DFT results

B substituting for C (next to 3 Ti and 3 V) in Ti4VAl2C3 (R-3m) (1 in 12) was studied in GGA-PBEsol, where its DOS near E_F (about ±0.4 eV) equals 0.389 states/eV per atom.
rhombohedral lithium hexachloroiridate(IV) (Li2IrCl6) (R-3) was studied in rev-vdW-DF2, where its net magnetization equals 0.10 μB per atom.
Neutral V_Sb in hexagonal Sc4GaC2Sb (P-6m2) (vs. pure elements, 32 atoms/cell) was studied in DFT-LDA (remark: doubtful: it includes the strain energy of another functional's geometry), where its formation energy equals 1.78 eV.
Sn_Nb in orthorhombic NbVO5 (Pnma) (substitution level 1/4) was studied in r2SCAN+D3(BJ)-ATM, where its calculated maximum bandgap in the neighbourhood of the Fermi energy equals 2.528 eV and its calculated E_gap (HOMO-LUMO) equals 0.000 eV.
La_Sr in orthorhombic Sr2Ag4GaSn3 (C222) (substitution level 1/6) was studied in AM05, where its DOS near E_F (about ±0.4 eV) equals 0.457 states/eV per atom.
Co_Sn in D019 Ni3Sn (substitution level 1/6) was studied in r²SCAN, where its DOS near E_F (about ±0.4 eV) equals 0.891 states/eV per atom, its spin polarisation near the Fermi level equals -33.67 % and its maximum spin magnetic moment on a single atom equals 2.223 μB.
rhombohedral Zr2WVC4 (R3m) was studied in r²SCAN, where its volume per atom equals 11.3 A^3/atom.
the orthorhombic ZrPtGe(001) surface (Pnma) (15.3 Å thin film) was studied in GGA-PBEsol, where its DOS near E_F (about ±0.2 eV) equals 0.480 states/eV per atom.
the cubic Co6BSn2(111) surface (Fm-3m) (17.2 Å thin film) was studied in HSE (remark: doubtful: it includes the strain energy of another functional's geometry), where its E_surf equals -1.66 J m⁻².
Within rVV10, Mo_Sb in rhombohedral SnSb2Te4 (R-3m) (substitution level 1/8) is found to have a net spin magnetization integrated over the cell of 3 μB and a maximum spin magnetic moment on a single atom of 2.208 μB.
Within GGA-PBEsol, the tetragonal AgHg2AlS4(100) surface (I-42m) (8.6 Å thin film) is found to have a calculated smallest direct gap of 1.637 eV.
In experiments on HfO2 (phase not stated), the electron affinity is 2.7 eV. A (100)-oriented surface of tetragonal hafnia (HfO2) (P42/nmc) (7.1 Å thin film) was studied in WC, where its electron affinity (EA) equals 2.08 eV.